1. amorphous form of InGaZnO4, O atom (bonded to 2 In and 2 Zn at 1.98 to 2.20 Å), undefected host, quenched structure no. 4: HSE06 on r2SCAN geometries (remark: such values missed their lab check; a learned potential made the glass) ¹⁷O quadrupole coupling constant (C_Q) -2.07 MHz
2. amorphous SiO2 with 4.1 OH per 100 Å² of surface, reaction O-H* + Ru(cymene)(chd) → O-Ru(cymene)(chd·H)* (Ru(cymene)(chd) = (1,3-cyclohexadiene)(p-cymene)ruthenium) at a full inhibitor layer of bis(dimethylamino)dimethylsilane (bound by SiMe2(NMe2)2 + H* → SiC4H12N* + C2H7N; 2.1 per nm²), less one molecule per cell,, 1.45 nm² surface unit cell, gas-phase pressure of 10 Pa: transition-state theory on r2SCAN+rVV10 (remark: not checked against measurements; one patch of a glass that a learned potential made; the reference layer relaxed to a lower form; the slab has a lower form; with estimated vibrations) activation energy of the reaction from the adsorbed state, from the local Arrhenius slope at 250 °C 0.92 eV, log10 of the pre-exponential factor for the reaction from the adsorbed state in s⁻¹ at 250 °C 12.0, log10 k_fwd (k_fwd in s⁻¹, adsorbed reactant) at 250 °C 3.1, log10 of the rate constant of the reverse reaction in s⁻¹ at 250 °C 11.2, log₁₀ of the forward reaction rate per surface site (s⁻¹) at 250 °C, back reaction ignored -3.7